[r2SCAN + Landauer transport] C at the Σ13 (510)[001] symmetric tilt grain boundary in bcc W, interstitial, 1.3 solute atoms per nm² (remark: this method missed its lab check on pure metals' clean boundaries; may not be converged): impurity-induced excess boundary resistance (resistance × area) = 0.027 fΩ m², ASR (area-specific resistance) = 0.816 fΩ m², average electron reflection coefficient = 41.8 %, Landauer G/A = 0.5120 ×10¹⁵ S/m²
[r2SCAN + Landauer transport] W at the [1-10]-tilt Σ11 (332) symmetric grain boundary in fcc Cu, solute in place of Cu, solute density per area 3.34 nm⁻² (remark: this method missed its lab check on pure metals' clean boundaries; may not be converged): impurity-induced excess boundary resistance (resistance × area) = 0.393 fΩ m², ASR (area-specific resistance) = 0.576 fΩ m², average electron reflection coefficient = 39.3 %, Landauer G/A = 0.6819 ×10¹⁵ S/m²
[LAK + Landauer transport] Σ9 (221) symmetric tilt grain boundary about the [1-10] axis in CsCl-type NiAl with Zn in place of Ni, solute coverage of 1.35 nm⁻² (remark: the same calculation in r2SCAN missed its lab check on pure metals' clean boundaries; a lower structure may exist; may not be converged): impurity-induced excess boundary resistance (resistance × area) = -0.070 fΩ m², ASR (area-specific resistance) = 1.11 fΩ m², average electron reflection coefficient = 54.0 %, Landauer G/A = 0.4872 ×10¹⁵ S/m²
[LAK + Landauer transport] Ta-doped Σ3 (112)[1-10] symmetric tilt grain boundary of fcc Ir, solute in place of Ir, solute density per area 5.52 nm⁻² (remark: the same calculation in r2SCAN missed its lab check on pure metals' clean boundaries; the solute hardly binds there; the solute's site lies off the boundary plane; may not be converged): impurity-induced excess boundary resistance (resistance × area) = 0.355 fΩ m², ASR (area-specific resistance) = 0.958 fΩ m², average electron reflection coefficient = 65.3 %, Landauer G/A = 0.6818 ×10¹⁵ S/m²